Task: estimate the RPBE result for Cu(111) with 25% of its top-layer atoms replaced by Ge (remark: the added element's arrangement is assumed).
Answer: work function Φ 4.52 eV

Task: estimate the rev-vdW-DF2 result for the (201) face of RhSi (rhodium silicide) (Pnma) (outer planes as cut: Rh/Si/Si/Rh at depths of 0.0/0.3/0.7/1.1 Å, axes: 5.6 × 3.1 × 6.4 Å) (remark: not checked against measurements).
Answer: work function Φ 4.83 eV